compound  space group  case  functional  calculated Eg^dir [eV]
trigonal Al2LaLuO6  P-3m1  at 6 GPa  PBE0@PBE  6.477
tetragonal Al2As3In  I-4m2  -  PBEsol  1.112